{"compound": "hexagonal ordered BiGa0.5In0.5S3", "space_group": "P-6m2, #187", "system": "uniaxial strain ∥ [0001]: -1.5%", "method": "SevenNet-0 (machine-learned potential)", "volume [Å³ per atom]": 25.1}
{"compound": "hexagonal ReSeTe", "space_group": "P63mc, #186", "method": "PBE+D3(BJ)", "calculated band gap [eV]": 0.00}
{"compound": "cubic double perovskite Sr2AlSbO6", "method": "PW91", "remark": "doubtful", "hole mass (harmonic mean over directions) [m_e]": 0.968}
{"compound": "NaAlI4", "system": "sheet", "method": "HSE06 hybrid DFT", "ionization energy [eV]": 6.42}
{"compound": "TiSi", "space_group": "Cmmm", "system": "-1.5% biaxial strain in the (001) plane", "method": "GGA-PBEsol", "density of states within about 0.2 eV of the Fermi level [states/eV per atom]": 0.520, "energy relative to the unstrained cell [meV/atom]": 3.883, "mean in-plane stress, positive in tension [GPa]": -3.191}
{"compound": "GeS", "space_group": "R3m", "system": "+2% uniaxial strain along [0001], other dimensions held", "method": "GGA-PBEsol", "mean distance to the nearest neighbour [Å]": 2.548, "shortest distance from Ge to its first shell of neighbours [Å]": 2.548}
{"compound": "tetragonal ordered HgS0.5Se0.5", "space_group": "P-4m2, #115", "system": "(001)-plane biaxial strain: +1%", "method": "GGA-PBE", "strain normal to the (001) plane [%]": -1.491}
{"compound": "rock-salt GaAs", "space_group": "Fm-3m", "lab value": "GaAs (F-43m): formation enthalpy = -71 kJ/mol (298 K)", "method": "RPBE", "formation energy [eV per atom]": -0.03}
{"compound": "orthorhombic Ba2ZnSb2", "space_group": "Ibam, #72", "system": "(001)-plane biaxial strain: -0.5%", "method": "PET-MAD-S 1.6 (machine-learned potential)", "energy relative to the unstrained cell [meV/atom]": 0.425, "mean in-plane stress, positive in tension [GPa]": -0.388}
{"compound": "monoclinic BAlN2", "space_group": "Cm, #8", "method": "RPBE", "formation energy [eV per atom]": -0.82}
{"compound": "La5Pb3", "space_group": "P63/mcm", "method": "r2SCAN meta-GGA", "density of states within about 0.4 eV of the Fermi level [states/eV per atom]": 0.871}
{"compound": "rhombohedral Lu4ScGaAl2O12", "space_group": "R3, #146", "system": "uniaxial strain ∥ [1-100]: +2.4%", "method": "PBE0", "remark": "doubtful: it includes the strain energy of another functional's geometry", "energy relative to the unstrained cell [meV/atom]": 6.462}